(110)-oriented La₃PBr₃ surface (I4₁32) by r2SCAN → work function 2.6 eV
strontium zinc oxysulfide (P6₃mc) by r2SCAN → energy of formation -2.1 eV/atom
ordered Mg₀.₇₅Zn₀.₂₅Cr₂F₁₂ (P1̄) by r2SCAN+U+rVV10 → volume 12 Å³/atom
Sc₆Se₅ (C2/m) by r2SCAN+rVV10 → energy of formation -1.6 eV/atom
Ag₁₆Ge₇RuO₂₄ (P1) by r2SCAN → volume 14 Å³/atom
ordered BaSr₀.₁₂₅Ca₀.₈₇₅MoF₇ (P1) by r2SCAN+U → energy of formation -3.6 eV/atom
Sr2Ir3O8 (C2/m) by r2SCAN → density 8.02 g/cm³, energy above competing phases 28 meV/atom, cohesive energy 5.28 eV/atom
RbErZnSe₃ (Cmcm), point defect Ba_{Er} by the study of a defect (r2SCAN+rVV10, against HSE06's band edges, with one trapped carrier's self-interaction removed) → defect's formation energy in mid-gap, under the growth that favours it 0.75 eV